Computed values

crystal; symmetry; system; observed; theory; remark; surface energy σ [J/m2]
SnSi2O6(001) slab; C2/c; 10.2 Å slab; -; PET-OMat-S (machine-learned potential); -; 1.57
Co5Pt; P2/m; (001) surface, 6.1 Å film; -; MEAM (force field); -; 1.75
Ca4CTeI2(010) slab; C2/m; 10.4 Å slab; -; DFT (PBE); -; 0.43
BaZnF4(010) slab; Cmc2_1; 7.3 Å slab; -; SevenNet-0 (machine-learned potential); -; 0.28
TaWN2(11-20) slab; P3m1; 7.6 Å slab; -; DFT (PBEsol); doubtful: the reference from which the result counts may be unsound; 1.49
Ti5C2N3; Immm; (010) surface, 4.3 Å film; -; DFT (PBE); -; 1.49
Fe2Ni(10-10) slab; P-3m1; 3.5 Å slab; -; PET-OMat-S (machine-learned potential); -; 2.29
TiGeO4(010) slab; Cmmm; 6.4 Å slab; -; DFT (PBEsol); -; 0.75
rocksalt InN(110) slab; Fm-3m; 21.4 Å slab; -; DFT (PBE); doubtful: it includes the strain energy of another functional's geometry; 1.41
InGaPSb(11-20) slab; R3m; 8.6 Å slab; -; MACE-MPA-0 (machine-learned potential); -; 0.26
wurtzite InAs(10-10) slab; -; 7.4 Å slab; InAs (F-43m): surface energy 0.43 J/m² (single crystal, (110) face, indentation); PET-MAD-S 1.6 (machine-learned potential); -; 0.49
β-Si3N4(0001) slab; P6_3/m; 5.9 Å slab; Si3N4 (phase not stated): mean surface energy 1.8 J/m² (clean powder); DFT (r2SCAN); doubtful: it includes the strain energy of another functional's geometry; 2.89